At the r2SCAN meta-GGA level, Cd3MgS4 in P-43m, cubic shows a density of 4.12 g cm⁻³, an E_compound − E_competing phases of 11 meV atom⁻¹ and an atomisation energy per atom of 3.11 eV/atom.
According to Boltzmann equation in r2SCAN, with Sc's mass set to 300, Sn2Sc2Sr2O in I4/mmm, tetragonal (temperature: 300, mass of: Sc, mass: 300.0) (remark: without scattering by electrons; metallic, and in good metals electrons carry most of the heat; the lattice part leaves out scattering by electrons, so may be too high) has a κ_l,b (300 K, BTE, r2SCAN, mass substitution on one element) of 4.13 W/(m K) and a κ_L along c at 300 K (r2SCAN BTE, mass of one atomic species changed) of 1.16 W/(m K).